Calculated properties

When MnFe$_{2}$Pt$_{2}$Ni$_{5}$ (P4/mmm, #123) (+0.5% uniaxial strain along [100]) is calculated with DFT (PBEsol), the near-Fermi-level density of states (DOS, window half-width ≈ 0.2 eV) is 1.286 states/eV per atom, the spin polarisation near the Fermi level is -25.68 %, the highest spin magnetic moment among all atomic sites is 3.167 μ_B, the strain energy is 0.233 meV/atom and the longitudinal stress in uniaxial tension (+) or compression (−) is 1.176 GPa.
When TiVO$_{4}$ (I4$_{1}$md, #109) is calculated with PBEsol+DMFT, the largest paramagnetic-state d-shell local moment at long times is 0.783 μ_B, the largest instantaneous d-shell moment m$_{inst}$ is 1.571 μ_B and the quasi-particle mass in units of the bare band mass is 2.348.
When KAuCdS$_{2}$ (P2/c, #13) is calculated with vdW-DF3-opt1, the calculated electronic band gap is 1.9 eV.
When PtPdV$_{6}$Si$_{4}$ (Pm, #6) (-1% uniaxial strain along [010]) is calculated with HSE12s, the calculated electronic band gap is 0.0 eV.
When Sc$_{2}$FeGa$_{4}$Sn$_{2}$ (I4/mmm, #139) is calculated with DFT (PBEsol), the density is 6.617 g/cm^3, the average nearest-neighbor distance is 2.629 Å, the a-axis lattice constant is 4.181 Å, the unit-cell parameter c is 19.01 Å and the average Ga-site bond length (3 nearest neighbors) is 2.462 Å.
When Zn$_{3}$S$_{2}$Se (R3m, #160) is calculated with r2SCAN+SOC, the average electron effective mass is 0.17 mₑ.
We ran DFT (r2SCAN) on CuFeBi (P4/nmm, #129) and found that its E$_{f}$ is 0.2 eV atom⁻¹.
We ran r2SCAN+rVV10 on Al$_{7}$N$_{2}$P$_{2}$As$_{3}$ (Cm, #8) (on the lattice of Ga7N2P2As3) (remark: doubtful) and found that its average electron effective mass is 0.41 mₑ.
When Zr$_{6}$CN$_{4}$O (C2, #5) (-1.5% biaxial strain in the (001) plane) is calculated with hybrid DFT (HSE06), the atomic volume is 12 Å3/atom.
We ran MACE-MPA-0 (machine-learned potential) on TaZnTl$_{2}$ (P4/mmm, #123) and found that its bulk modulus K is 100 GPa.
When ordered Hf$_{0.4}$Zr$_{0.6}$N (I4/mmm, #139) is calculated with SevenNet-0 (machine-learned potential), the C44 is 73.91 GPa, the Poisson's ratio (Voigt–Reuss–Hill average) is 0.338, the v$_{L}$ (polycrystal) is 6.455 km/s, the aggregate shear-wave velocity V$_{S}$ is 3.194 km/s and the θ$_{D}$ from elastic constants is 465.5 K.
When orthorhombic perovskite strontium molybdenum trioxide (Imma, #74) (+1.6% biaxial strain in the (001) plane, other dimensions held) is calculated with HSE03, the near-Fermi-level density of states (DOS, window half-width ≈ 0.4 eV) is 0.340 states/eV per atom, the strain energy is 8.692 meV/atom and the half-trace of the in-plane stress tensor (compression negative) is 6.805 GPa.
We ran hybrid DFT (HSE06) on YScGe$_{2}$O$_{7}$ (C2, #5) and found that its calculated direct gap E$_{g}$,dir is 5.924 eV and its reciprocal of the direction-averaged inverse hole effective mass is 1.755 mₑ.
We ran PBEsol+DMFT on Pt3Ni5 (I-4m2) (on the lattice of Pt3Pd5) and found that its largest paramagnetic-state d-shell local moment at long times is 0.623 μ_B, its largest instantaneous d-shell moment m$_{inst}$ is 1.081 μ_B and its quasi-particle mass in units of the bare band mass is 2.672.
When Pt$_{5}$AlGe (P4/mmm, #123) (on the lattice of Pt5InGe) is calculated with PET-OMAD-S (machine-learned potential), the C44 is 74.25 GPa, the Poisson's ratio (Voigt–Reuss–Hill average) is 0.331, the v$_{L}$ (polycrystal) is 3.958 km/s, the aggregate shear-wave velocity V$_{S}$ is 1.989 km/s and the θ$_{D}$ from elastic constants is 263.1 K.
We ran SCAN on W$_{2}$RuPt (P4/mmm, #123) (remark: doubtful) and found that its near-Fermi-level density of states (DOS, window half-width ≈ 0.2 eV) is 0.414 states/eV per atom.
We ran r2SCAN+D3(BJ) on 6R-tantalum(IV) selenide (-1% biaxial strain in the (0001) plane) and found that its near-Fermi-level density of states (DOS, window half-width ≈ 0.2 eV) is 0.591 states/eV per atom, its strain energy is 2.815 meV/atom and its half-trace of the in-plane stress tensor (compression negative) is -2.072 GPa.
When C$_{6}$HBr$_{2}$N$_{3}$O$_{6}$ (C2, #5) (at 4.5 GPa) is calculated with DD-RSH-CAM, the calculated direct gap E$_{g}$,dir is 4.253 eV.
When Au2AgCo2Zn2 (C2/m) is calculated with DFT (r2SCAN), the calculated electronic band gap is 0.0 eV.
We ran MACE-MPA-0+D3(BJ) (machine-learned potential) on Zn$_{2}$Hf$_{2}$GeO$_{8}$ (C2/m, #12) and found that its bulk modulus K is 72 GPa.
We ran hybrid DFT (HSE06) on MoCo (Pmma, #51) and found that its calculated electronic band gap is 0.0 eV.
We ran HSE06+D3 on carbon dioxide (P4$_{2}$/mnm, #136) and found that its calculated direct gap E$_{g}$,dir is 8.740 eV.
We ran PET-OMat-S (machine-learned potential) on hcp elemental magnesium (P6$_{3}$/mmc, #194) (+3% biaxial strain in the (0001) plane, other dimensions held) (remark: without LO-TO splitting) and found that its top zone-centre optical mode is 233 cm⁻¹. Experimentally, unstrained Mg (hcp, P63/mmc) has a highest zone-centre phonon of 7.23 THz, or 241 cm⁻¹ (290 K, Γ3+ mode, from force-constant fit to measured phonon data).
When BaSrCuAsO (Cm, #8) is calculated with SevenNet-0+D3(BJ) (machine-learned potential), the E$_{f}$ is -1.4 eV atom⁻¹.
When CoCu$_{6}$ (C2/m, #12) is calculated with MACE-MPA-0 (machine-learned potential), the atomic volume is 12 Å3/atom.
We ran hybrid DFT (HSE06) on TaRu$_{5}$Si$_{4}$ (P4/mmm, #123) and found that its atomic volume is 13 Å3/atom.
When ordered PbMgS$_{0.5}$Se$_{1.5}$ (P4mm, #99) (-1.5% biaxial strain in the (110) plane) is calculated with M06-SX, the calculated electronic band gap is 1.6 eV.
When WRh7 (Fm-3m) is calculated with PET-OMat-S (machine-learned potential), the lowest ω$_{opt}$(Γ) (< 0 if imaginary) is 86.66 cm⁻¹.
When ScPb$_{2}$TaO$_{6}$ (I4/m, #87) (at 6 GPa) is calculated with DFT (PBEsol), the atomic volume is 13 Å3/atom.
We ran DFT (PBEsol) on MnFe$_{3}$PtNi$_{3}$ (Imm2, #44) (-1% biaxial strain in the (001) plane) and found that its near-Fermi-level density of states (DOS, window half-width ≈ 0.2 eV) is 1.001 states/eV per atom, its spin polarisation near the Fermi level is 13.88 %, its highest spin magnetic moment among all atomic sites is 2.587 μ_B, its strain energy is 2.049 meV/atom and its half-trace of the in-plane stress tensor (compression negative) is -2.863 GPa.
When CaBeNH (P3m1) is calculated with hybrid DFT (HSE06), the C33 is 98.56 GPa, the C44 is 83.37 GPa, the Poisson's ratio (Voigt–Reuss–Hill average) is 0.254, the v$_{L}$ (polycrystal) is 7.783 km/s, the aggregate shear-wave velocity V$_{S}$ is 4.471 km/s and the θ$_{D}$ from elastic constants is 681.8 K.
We ran PBEsol+DMFT on WFe$_{2}$Pt (I$\bar{4}$m2, #119) and found that its largest paramagnetic-state d-shell local moment at long times is 1.250 μ_B, its largest instantaneous d-shell moment m$_{inst}$ is 2.101 μ_B and its quasi-particle mass in units of the bare band mass is 2.355.